ωB97M-V//r2SCAN+rVV10 predicts that the ligand transfer F* + B(CH3)3 → CH3* + BF(CH3)2, which hands CH3 to a top Mg atom (originally bonded to 5 F) on MgF<sub>2</sub>(110) (A = 1.58 nm² per surface cell) (remark: not checked against measurements; the product has a lower form) has a net reaction energy including product desorption, relative to the separated reactants of 2.33 eV and a desorption energy of the gaseous reaction product of 1.15 eV.
rev-vdW-DF2 on r2SCAN+rVV10 geometries predicts that the reaction La-O + HBr → La-Br + H-O of one molecule with one La-O bond in a-La<sub>2</sub>O<sub>3</sub> (minimum over the sampled bonds of this type) (remark: the same calculation in r2SCAN+rVV10 missed its lab check on reaction energies; a learned potential made the glass; the search is unsure in glasses with a metal; the attacked bond doesn't fully break) has an energy of reaction from the separated gas molecule and glass, negative when energetically favored of -2.51 eV.
rev-vdW-DF2 gives the surface reaction CH<sub>3</sub>NH* → CH<sub>3</sub>* + NH* on θ-phase CuAl<sub>2</sub>(101) (Al/Cu termination) (remark: not checked against measurements) a Δ<sub>r</sub>E for separately adsorbed species of -0.36 eV.
HSE06-D3(BJ)//r2SCAN+rVV10 gives the etch step *Al + *OH + HI(g) → *Al-I + H2O(g) (HI turning OH into H2O) on hydroxylated α-Al2O3(0001), with 5.1 terminal OH and 5.1 bridging OH per nm² (1.37 nm² cell) (remark: not checked against measurements) an energy of the separated products relative to the separated reactants of -0.49 eV, a ΔE (separated reactants → adsorbed products) of -1.21 eV and an energy required to desorb the volatile reaction product of 0.72 eV.